Computed values

cubic Sn$_{2}$Sr$_{6}$NF in Fm$\bar{3}$m / r2SCAN meta-GGA / ρ$_{calc}$ 4.65 g cm⁻³ / decomposition energy (negative if stable) -40 meV atom⁻¹ / crystal binding energy relative to isolated atoms 3.64 eV/atom
orthorhombic Ni$_{4}$AgF$_{12}$ in Pnnn / r2SCAN meta-GGA / ρ$_{calc}$ 4.54 g cm⁻³ / decomposition energy (negative if stable) 29 meV atom⁻¹ / crystal binding energy relative to isolated atoms 3.80 eV/atom
orthorhombic MnMgB$_{24}$C$_{4}$ in Imm2 / r2SCAN meta-GGA / ρ$_{calc}$ 2.95 g cm⁻³ / decomposition energy (negative if stable) 27 meV atom⁻¹ / crystal binding energy relative to isolated atoms 6.28 eV/atom
GaAlO3 in Pna21 / r2SCAN meta-GGA / ρ$_{calc}$ 5.05 g cm⁻³ / decomposition energy (negative if stable) 11 meV atom⁻¹ / crystal binding energy relative to isolated atoms 5.68 eV/atom
triclinic Sr$_{4}$GeSiB$_{4}$O$_{14}$ in P1 / r2SCAN meta-GGA / ρ$_{calc}$ 4.14 g cm⁻³ / decomposition energy (negative if stable) 20 meV atom⁻¹
tetragonal Na$_{7}$SBr$_{2}$ in P4/mmm / r2SCAN+rVV10 / ρ$_{calc}$ 1.72 g cm⁻³ / decomposition energy (negative if stable) 170 meV atom⁻¹ / crystal binding energy relative to isolated atoms 2.33 eV/atom / density of states at the Fermi energy 0.20 per eV per atom
Al3Si9O3N13 in P63/m / r2SCAN meta-GGA / ρ$_{calc}$ 3.14 g cm⁻³ / decomposition energy (negative if stable) 28 meV atom⁻¹ / crystal binding energy relative to isolated atoms 6.05 eV/atom
Na2CaPd2 in Pnma / r2SCAN meta-GGA / ρ$_{calc}$ 4.35 g cm⁻³ / decomposition energy (negative if stable) 194 meV atom⁻¹ / crystal binding energy relative to isolated atoms 2.72 eV/atom / density of states at the Fermi energy 0.27 per eV per atom
orthorhombic WZr$_{3}$N$_{6}$ in Cmc2$_{1}$ / r2SCAN meta-GGA / ρ$_{calc}$ 7.19 g cm⁻³ / decomposition energy (negative if stable) -11 meV atom⁻¹ / crystal binding energy relative to isolated atoms 6.79 eV/atom
rhombohedral PtFeO$_{2}$ in R$\bar{3}$m / r2SCAN+U / ρ$_{calc}$ 10.11 g cm⁻³ / decomposition energy (negative if stable) 72 meV atom⁻¹ / density of states at the Fermi energy 0.11 per eV per atom
orthorhombic CuAc$_{2}$SbTe$_{5}$ in Pnma / r2SCAN meta-GGA / ρ$_{calc}$ 7.21 g cm⁻³ / decomposition energy (negative if stable) 41 meV atom⁻¹ / crystal binding energy relative to isolated atoms 3.86 eV/atom
(NO)(PF6) in Pc / r2SCAN+rVV10 / ρ$_{calc}$ 2.81 g cm⁻³ / decomposition energy (negative if stable) -42 meV atom⁻¹ / crystal binding energy relative to isolated atoms 3.97 eV/atom